First-principles data

zirconium monosulfide (space group No. 129), +1.5% (110) biaxial strain
functional: LDA
theoretical E_gap: 0.0 eV
measured: unstrained ZrS (NaCl type, Fm-3m): band gap = 0 eV (a metal, no gap)